DFT results

PET-OMat-S (machine-learned potential) run on RuRhCo₆ [Pmm2], +1% biaxial strain in the (001) plane finished: volume = 11.9 Å³ per atom